Q: What does r2SCAN + SOC give for p-type transport in CrMg₂CaN₄ (Pmn2₁)?
A: The absolute Seebeck coefficient S(T = 600 K) at doping level N = 1e+18 cm⁻³ is 798 uV/K, the absolute Seebeck coefficient S(T = 600 K) at doping level N = 1e+19 cm⁻³ is 600 uV/K, the absolute Seebeck coefficient S(T = 600 K) at doping level N = 1e+20 cm⁻³ is 402 uV/K and the absolute Seebeck coefficient S(T = 600 K) at doping level N = 1e+21 cm⁻³ is 210 uV/K.